Calculated properties

crystal & case & method & remark & result \\
\hline
AlCl₃ on F-capped TiN(111), one full F layer on the next layer's N sites & molecular adsorbate, areal density 1.08 nm⁻² & rev-vdW-DF2 & not checked against measurements; an idealized termination; counts from the monomer, though the vapour can be largely dimers; at best metastable, as a reacted form is lower in r2SCAN+rVV10 & adsorption energy (negative if bound) -0.57 eV \\
CF$_{3}$COOH adsorbed on the clean m-WO$_{3}$(001) surface & coverage 0.92 per nm², intact & ωB97M-V//r2SCAN+rVV10 & not checked against measurements & adsorption energy (negative if bound) -1.21 eV \\
B2H6 adsorbed on hydroxylated monoclinic HfO2(-111), with 2.3 terminal OH and 2.3 bridging OH per nm² & coverage 0.76 per nm², intact & HSE06-D3//r2SCAN+rVV10 & not checked against measurements; at best metastable, as a reacted form is lower in r2SCAN+rVV10 & adsorption energy (negative if bound) -0.60 eV \\
TaF$_{5}$ adsorbate on NH$_{2}$/NH-terminated β-Si$_{3}$N$_{4}$(0001) (6.0 NH$_{2}$ nm⁻², 6.0 NH nm⁻²) & coverage 0.67 per nm², intact & r2SCAN+rVV10 & not checked against measurements; counts from the monomer, though the vapour can be largely dimers & adsorption energy (negative if bound) -1.90 eV \\
ClF3 adsorbed on bare amorphous InGaZnO4 & coverage 0.86 per nm², intact & ωB97M-V//r2SCAN+rVV10 & not checked against measurements; partly dissociated, with a bond stretched by over 18%; one small patch, and a learned potential made the glass; at best metastable, as a reacted form is lower in r2SCAN+rVV10 & adsorption energy (negative if bound) -0.95 eV \\
aniline adsorbed on α-quartz SiO2(0001) with 9.7 geminal silanols per nm² & coverage 0.70 per nm², intact & r2SCAN+rVV10 & this method missed its lab check & adsorption energy (negative if bound) -0.67 eV \\
H$_{2}$O$_{2}$ adsorbed on the fluorinated α-Al$_{2}$O$_{3}$(0001) surface with a bridging F density of 15.3 nm⁻² & coverage 0.73 per nm², intact & r2SCAN+rVV10 & not checked against measurements & adsorption energy (negative if bound) -0.23 eV \\
AlCl₃ adsorbate on Cu(111) & - & rev-vdW-DF2 & this method missed its lab check & adsorption energy E$_{ads}$ (negative = bound) -1.29 eV; E$_{f}$ [reference phases: Al(s), HCl(g), H$_{2}$(g)] -4.29 eV \\
PH$_{3}$ molecule adsorbed on an amorphous Si$_{2}$N$_{2}$O surface bearing 1.7 NH$_{2}$, 3.4 OH and 3.4 NH per square nanometer & coverage 0.85 per nm², intact & ωB97M-V//r2SCAN+rVV10 & not checked against measurements; one small patch, and a learned potential made the glass; the surface is metastable, as it has a lower form & adsorption energy (negative if bound) -0.35 eV \\
Hf(OMe)4 adsorbed on hydroxylated anatase TiO2(001), with 4.7 terminal OH per nm² & coverage 0.78 per nm², intact & HSE06-D3//r2SCAN+rVV10 & not checked against measurements; the real surface's reconstruction is left out; counts from the monomer, though the vapour can be largely dimers & adsorption energy (negative if bound) -2.53 eV \\
SiBr$_{4}$ on Si(100)-(2×1) with each dimer atom capped by a single Cl & coverage 0.85 per nm², intact & RPBE-D3//r2SCAN+rVV10 & not checked against measurements & adsorption energy (negative if bound) -0.31 eV \\
Hf(OtBu)4 adsorbed on 4H-SiC(0001), with one OH on each top Si atom & coverage 0.56 per nm², intact & RPBE-D3//r2SCAN+rVV10 & not checked against measurements; an idealized termination & adsorption energy (negative if bound) -0.84 eV \\
HNEtMe adsorbed on Ru(0001), with a quarter layer of O in hcp hollows (2×2) & coverage 0.99 per nm², intact & r2SCAN+rVV10 & not checked against measurements & adsorption energy (negative if bound) -1.66 eV \\
SiF$_{4}$ adsorbate on the (010) face of fluorinated β-Ga$_{2}$O$_{3}$, 2.9 terminal F/nm² and 8.7 bridging F/nm² & coverage 0.73 per nm², intact & HSE06-D3//r2SCAN+rVV10 & not checked against measurements; the surface is metastable, as it has a lower form & adsorption energy (negative if bound) -0.61 eV \\
CH$_{3}$C(CH$_{3}$)NH on Si-terminated Mo$_{3}$Si(110) & - & r2SCAN+rVV10//rev-vdW-DF2 & the same calculation in rev-vdW-DF2 missed its lab check & adsorption energy E$_{ads}$ (negative = bound) -1.44 eV; formation energy relative to CH$_{4}$(g), NH$_{3}$(g) and H$_{2}$(g) 2.09 eV \\
butanal adsorbed on bare Cu2O(111) & coverage 0.81 per nm², intact & rev-vdW-DF2//r2SCAN+rVV10 & - & adsorption energy (negative if bound) -1.13 eV \\
Ti(OiPr)4 adsorbed on bare monoclinic ZrO2(-111) & coverage 0.56 per nm², intact & rev-vdW-DF2//r2SCAN+rVV10 & not checked against measurements; at best metastable, as a reacted form is lower in r2SCAN+rVV10 & adsorption energy (negative if bound) -3.15 eV \\
MoO$_{2}$Br$_{2}$ on Mo(110) & - & rev-vdW-DF2 & this method missed its lab check & adsorption energy E$_{ads}$ (negative = bound) -5.44 eV; formation energy referenced to solid Mo and gas-phase HBr, H$_{2}$O and H$_{2}$ -6.07 eV \\
SiH$_{4}$ on the bare InAs(110) surface & coverage 0.64 per nm², intact & rev-vdW-DF2//r2SCAN+rVV10 & the same calculation in r2SCAN+rVV10 missed its lab check & adsorption energy (negative if bound) -0.27 eV \\
Co(iPr-dad)2 adsorbed on Co/Si-terminated CoSi(100) precovered with 20.5 Co per nm² & 1.56 nm² cell, iPr-dad: 1,4-diisopropyl-1,4-diazabutadiene & RPBE//rev-vdW-DF2 & the same calculation in rev-vdW-DF2 missed its lab check on clean surfaces; may include the slab's own magnetism & adsorption energy E$_{ads}$ (negative = bound) -0.29 eV \\
SiI3CH3 adsorbed on Si-terminated HfSi(210) (axes b < c < a) & - & RPBE//rev-vdW-DF2 & the same calculation in rev-vdW-DF2 missed its lab check; an adsorbate has partly split; some starts fell apart, so it may be short-lived & adsorption energy E$_{ads}$ (negative = bound) -0.77 eV; ΔE$_{form}$ (ref. CH$_{4}$(g), SiH$_{4}$(g), HI(g), H$_{2}$(g)) -2.36 eV \\
adsorbed TiCl$_{4}$ on clean CoSi$_{2}$(111) with a Si–Co–Si triple layer as the outermost layer & coverage 0.91 per nm², intact & r2SCAN+rVV10 & not checked against measurements; at best metastable, as a reacted form is lower in r2SCAN+rVV10 & adsorption energy (negative if bound) -1.17 eV \\
OH adsorbed on fluorinated bixbyite In2O3(111), with 3.4 bridging F per nm² & coverage 0.56 per nm², intact & HSE06-D3//r2SCAN+rVV10 & not checked against measurements & adsorption energy (negative if bound) -0.95 eV \\
atomic F adsorbed on bare NiO(100) & coverage 0.73 per nm² & RPBE-D3//r2SCAN+rVV10 & not checked against measurements; the gap nearly closes, so it's sensitive to the cell and method; no Hubbard U & adsorption energy (negative if bound) -3.26 eV; binding energy relative to ½ F$_{2}$ (negative = more stable than ½ F$_{2}$) -2.28 eV \\